Simulation summary

compound	space group	system	method	remark	result	expt.
Pd₅SnSe₂	I4/mmm	(001)-oriented surface	DFT-r2SCAN	-	surface energy 0.1 J/m²	-
YB₂C₂	P4/mbm	-	r2SCAN+rVV10	-	volume 10 Å³ per atom	-
Na₃Mg₂F₇	I4/mmm	-	r2SCAN+rVV10	-	volume 12 Å³ per atom	-
Ti2TlC	P63/mmc	-	DFT-PBEsol	-	net magnetic moment 0.0 μB per atom	-
Ni2ZrGe	Pnma	slab: large	DFT-r2SCAN	+1.37 eV and +1.16 eV on other faces	adsorption energy of H less that of CO by r2SCAN 1.42 eV	-
ScNbSi	Pnma	-	DFT-r2SCAN	-	mean surface energy of the equilibrium shape 1.77 J/m²; share of the equilibrium shape on its main form of face 26 %; flatness of the equilibrium shape 1.107; elongation of the equilibrium shape 1.01; sphericity of the equilibrium shape 0.95; formation energy of a 5 nm particle -0.382 eV per atom	-
BaAl₄	I4/mmm	-	DFT-r2SCAN	-	density 3.45 g/cm³; energy above competing phases -106 meV/atom; cohesive energy 3.56 eV/atom; states at Fermi level 0.23 per eV per atom	density 3.54 g/cm³ (X-ray density)
Nb2C	P-3m1	-	r2SCAN+rVV10	-	bulk modulus 235 GPa	-
Pt₂B	Pnnm	-	DFT-r2SCAN	-	bulk modulus 241 GPa	-
Mg₂WO₅	Cmcm	(100)-oriented surface	DFT-r2SCAN	-	surface energy 0.8 J/m²	-
ordered NaBr₀.₅Cl₀.₅	P4/mmm	-	TDDFT on the F centre (PBE0, in an embedded cluster)	-	mean energy of the F centre's absorption band by TDDFT 2.95 eV; photon energy of the lowest part of the F centre's band by TDDFT 2.90 eV; splitting of the F centre's band by TDDFT 0.08 eV	-
ordered Hf₂.₅Zr₂.₅Ga₃	Amm2	(100)-oriented surface	DFT-r2SCAN	-	adsorption energy of F by r2SCAN -3.023 eV	-
Zn6VO4(PO4)3	P1	-	DFT-HSE06	-	theoretical least direct gap 5.38 eV; density 3.73 g/cm³; energy above competing phases 2 meV/atom	-
Ba₆AgIn₃	P2₁/m	-	r2SCAN+rVV10	-	net magnetic moment 0.0 μB per atom	-
PrTi₆As₇O₂₄	P1	-	DFT-r2SCAN	-	shear modulus 48 GPa; Young's modulus 121 GPa	-
Y₃Si₆N₁₁	P4bm	interstitial O (Oᵢ)	r2SCAN, against HSE06's band edges	-	defect's acceptor level, above the valence-band top 1.74 eV; defect's deepest level, from the nearer band edge 1.74 eV	-
strontium monofluorophosphate	P2₁/c	-	DFT-HSE06	-	theoretical least direct gap 7.45 eV; density 3.68 g/cm³; energy above competing phases 9 meV/atom	-
Bi₄As₂S₃	P3̄m1	-	HSE06 with spin-orbit coupling	-	theoretical band gap 0.1 eV	-
W7Mo5	Cmmm	(061) surface	DFT-r2SCAN	-	surface energy 3.3 J/m²	-
ordered MgSn₀.₅Ge₀.₅Sb₀.₀₆₂₅P₁.₉₃₇₅	P1	-	r2SCANh	-	theoretical band gap 2.2 eV	-
Hg₃TeS₂	C2	-	r2SCANh	-	formation energy -0.2 eV per atom	-
monoclinic palladium diselenide	-	-	DFT-r2SCAN	-	density 6.96 g/cm³; energy above competing phases -36 meV/atom; cohesive energy 3.37 eV/atom	PdSe2 (distorted pyrite-type orthorhombic, Pbca): density 6.77 g/cm³
NiIrO4	Cmmm	(100) surface, slab: large	RPBE	-	adsorption energy of S by RPBE -1.779 eV	-
Mg₂Zr	I4/mmm	(001)-oriented surface	DFT-r2SCAN	on (001), next to Mg	barrier to splitting gaseous H2 in r2SCAN 0.822 eV; transition-state energy for splitting H2 in r2SCAN 0.82 eV	-